Calculated properties

With HSE06@PBE, we obtain for CdS (space group P6₃mc) (using the CdSe cell parameters) a calculated energy gap of 1.60 eV. In the lab, unstrained CdS (hexagonal, P63mc) shows a band gap of 2.42 eV.

With PBEsol, we obtain for W6Ir5Pt (space group Pmm2) (at 10 GPa) a calculated energy gap of 0.00 eV.

With PBEsol, we obtain for As₂O₅ (space group Cmmm) a calculated energy gap of 0.00 eV.

With LDA, we obtain for NiAs-type TiSb (space group P6₃/mmc) a calculated energy gap of 0.00 eV.

With HSE06@PBE, we obtain for WMoTe₄ (space group P6̄m2) a calculated energy gap of 1.11 eV.

Calculations on BaPd₂PSb (space group P4mm) (+1% biaxial strain parallel to (001)) with PBE yield a calculated energy gap of 0.00 eV.

Calculations on Sc2CrSiN4 (space group P-6m2) with PBE yield a calculated energy gap of 0.00 eV.

With PBE, we obtain for TiRuTe (space group F4̄3m) a calculated energy gap of 0.76 eV.

With PBE0@PBE, we obtain for CaMgF4 (space group Cmc21) a calculated energy gap of 9.62 eV.

Calculations on MgTlH₃ (space group Pm3̄m) (+1% biaxial strain parallel to (110)) with HSE06@PBE yield a calculated energy gap of 1.39 eV.

With LAK, we obtain for WMoO₆ (space group Cmm2) a calculated energy gap of 1.52 eV.

Calculations on HfO₂ (space group I4/m) (using the TiO₂ cell parameters) with HSE03 yield a calculated energy gap of 6.18 eV. Experimentally, unstrained HfO2 (phase not stated) has a band gap of 5.8 eV (approximate value).